Simulation summary

compound	case	functional	remark	result
oxygen vacancy with 2 incorporated fluorine atoms near the interface of amorphous HfO$_2$ on amorphous SiO$_2$	z = 2.7 Å into amorphous HfO$_2$, with z = 0 at interface 1	HSE06	one site in one model	net magnetic moment (spin only) in charge state +1 1 Bohr magnetons; largest atomic Hirshfeld spin population, on O, charge state +1 0.71 Bohr magnetons
one Se atom on free-standing monolayer 1H-WSe2 with two Se vacancies, one in each face and as close as they can be	at the TS for diffusion through the layer	r2SCAN+rVV10	bonds of the sheet break open; changing places with one of the sheet's atoms may be far easier	magnetic moment from the integrated net spin density 2 Bohr magnetons
oxygen vacancy with 2 incorporated hydrogen atoms near the interface of amorphous La$_2$O$_3$ on amorphous SiO$_2$	z = 6.0 Å into amorphous SiO$_2$, with z = 0 at interface 1	HSE06	one site in one model; the passivant doesn't stay bonded at the defect	net magnetic moment (spin only) in charge state +2 0.00 Bohr magnetons
O interstitial near the amorphous Al$_2$O$_3$/amorphous InGaZnO$_4$ interface	4.4 Å deep in the amorphous InGaZnO$_4$ measured from interface #1, number of bonds: 2 to O for charge +2 e, 2 to Ga and 1 to Zn for charge -2 e	HSE06	one site in one model; the defect moves or rebonds away from this site	net magnetic moment (spin only) in charge state -2 0.00 Bohr magnetons; shortest interatomic distance from the O atom to a bonded neighbour, Ga, charge state -2 1.803 Å; partial charge of the oxygen atom from intrinsic atomic orbitals, charge state -2 -0.91 e